Simulation summary

amorphous SiO2 with 4.1 OH per nm², reaction O-H* + Ru(chd)(CO)3 → O-Ru(CO)3(chd·H)* (Ru(chd)(CO)3 = tricarbonyl(1,3-cyclohexadiene)ruthenium) at a full inhibitor layer of trimethoxy(propyl)silane (bound by Si(nPr)(OMe)3 + H* → SiC5H13O2* + CH4O; 2.8 per nm²), 1.45 nm² cell; HSE06-D3(BJ)//r2SCAN+rVV10 (remark: not checked against measurements; from a constrained structure, not a true saddle; one patch of a glass that a learned potential made; the slab has a lower form); transition-state energy (relative to the separated reactants) 5.65 eV; activation barrier (from the adsorbed state) 6.25 eV; shift of the transition-state energy by the inhibitor (inhibited less uninhibited surface, each at its best site) 5.79 eV